Computed values

Calculations on silver copper oxide (AgCu3O2) (R-3m, rhombohedral) with DFT (r2SCAN) yield a shear modulus of 9.4 GPa, a Young's modulus of 27.2 GPa, a Poisson ratio of 0.45, a density of 6.48 g/cm³, a hydrostatic bulk modulus of 84.5 GPa and a universal anisotropy index of 1.7.
Calculations on Sc3SiN (Pm-3m, cubic) with DFT (r2SCAN) yield a shear modulus of 91.8 GPa, a Young's modulus of 221 GPa, a Poisson ratio of 0.21, a density of 3.62 g/cm³, a hydrostatic bulk modulus of 125 GPa and a universal anisotropy index of 0.08.